MACE-MPA-0 (machine-learned potential) run on Ru4 Sn6 Y1 (001) (I-42m), thickness t = 14.7 Å finished: γ_surf = 1.13 J m⁻²
MACE-MPA-0 (machine-learned potential) run on Mo1 Ta1 W2 (010) (Imm2), thickness t = 6.7 Å finished: γ_surf = 3.08 J m⁻²
DFT (PBEsol) run on MoP2 (Cmc21), (100) surface, 4.7 Å film finished: γ_surf = 2.51 J m⁻²
HISS run on Al4 Mo1 (101) (I4/m), thickness t = 12.4 Å (remark: doubtful: it includes the strain energy of another functional's geometry) finished: γ_surf = 1.80 J m⁻²
MACE-MPA-0 (machine-learned potential) run on Nb1 Si6 Ta1 W1 (100) (Fmm2), thickness t = 9.2 Å finished: γ_surf = 1.78 J m⁻²
PET-OMat-S (machine-learned potential) run on Pd2 Pt1 Zn3 Zr3 (10-10) (P-62m), thickness t = 12.3 Å finished: γ_surf = 1.62 J m⁻²
r²SCAN+SOC run on Pt1 Te5 (100) (P2/m), thickness t = 10.2 Å (remark: doubtful: it includes the strain energy of another functional's geometry) finished: γ_surf = 0.23 J m⁻²
HSE06 hybrid DFT run on Al1 Ti5 Zn2 (100) (I4/mmm), thickness t = 7.9 Å (remark: doubtful: it includes the strain energy of another functional's geometry) finished: γ_surf = 1.88 J m⁻²
r²SCAN+SOC run on C2 Hf3 N3 Ti2 (010) (Imm2), thickness t = 6.7 Å (remark: doubtful: it includes the strain energy of another functional's geometry) finished: γ_surf = 1.64 J m⁻²
HSE06 hybrid DFT run on B1 P2 Ru3 Sc3 (10-10) (P-62m), thickness t = 16.9 Å (remark: doubtful: it includes the strain energy of another functional's geometry) finished: γ_surf = 2.30 J m⁻²
rev-vdW-DF2 run on dinickel silicide (Ni2Si) (Pmmn), (010) facet, thickness t = 5.6 Å (remark: doubtful: it includes the strain energy of another functional's geometry) finished: γ_surf = 2.12 J m⁻²
r2SCAN meta-GGA run on Hf4NiAl (P4/mcc), (101) surface, 4.1 Å film finished: γ_surf = 1.95 J m⁻²
HSE06 hybrid DFT run on As4 Hg2 Si1 Sn1 (100) (I-4), thickness t = 12.0 Å (remark: doubtful: it includes the strain energy of another functional's geometry) finished: γ_surf = 0.52 J m⁻²
HISS+SOC run on BaCu2In (R-3m), (11-20) surface, 4.5 Å film (remark: doubtful: it includes the strain energy of another functional's geometry) finished: γ_surf = 0.74 J m⁻²
r2SCAN meta-GGA run on Co2 Ga5 Hf1 (100) (I4/mmm), thickness t = 3.9 Å finished: γ_surf = 1.60 J m⁻²
HISS run on In1 Ti8 (001) (I4/mmm), thickness t = 7.8 Å (remark: doubtful: it includes the strain energy of another functional's geometry) finished: γ_surf = 1.93 J m⁻²
DFT (PBEsol) run on Y2Ni2Sn (Immm), (010) surface, 11.1 Å film finished: γ_surf = 1.38 J m⁻²
r²SCAN+SOC run on Au1 Fe1 Pt2 (110) (P4/mmm), thickness t = 3.9 Å (remark: doubtful: it includes the strain energy of another functional's geometry) finished: γ_surf = 1.83 J m⁻²
vdW-DF2 run on Ba1 Ge2 Ir1 Ru1 (100) (I-4m2), thickness t = 4.3 Å (remark: doubtful: it includes the strain energy of another functional's geometry) finished: γ_surf = 1.10 J m⁻²
PET-OMat-S (machine-learned potential) run on Sc6 Se5 Zn1 (010) (C2/m), thickness t = 17.2 Å finished: γ_surf = 0.78 J m⁻²
DFT (PBEsol) run on Ta2IrAl3 (P63/mmc), (10-10) surface, 8.9 Å film finished: γ_surf = 2.06 J m⁻²
PET-OMat-S (machine-learned potential) run on Ti2V2C3 (C2/m), (001) surface, 4.9 Å film finished: γ_surf = 2.20 J m⁻²
DFT (PBEsol) run on Co3 Ni2 Rh1 (11-20) (P3m1), thickness t = 7.6 Å finished: γ_surf = 2.70 J m⁻²
PET-OMat-S (machine-learned potential) run on Pt7Pd2 (P-31m), (0001) surface, 20.3 Å film finished: γ_surf = 1.38 J m⁻²